Task: estimate the DD-PBE0 on HSE06 geometries result for the Be_B–V_N pair in h-BN (at the measured lattice, charge +1, spin 1/2, about Cs symmetry, nucleus: B with 3 N at 1.42 to 1.45 Å, 2.53 Å from the atom with the most spin) (remark: this charge is never the stable one).
Answer: isotropic ¹¹B hyperfine coupling a 25.2 MHz, axial ¹¹B hyperfine coupling b (A∥ = a + 2b) 1.59 MHz, quadrupole coupling eQVzz/h of ¹¹B 3.70 MHz and net spin on the atom (in its Voronoi cell) 0.006 electrons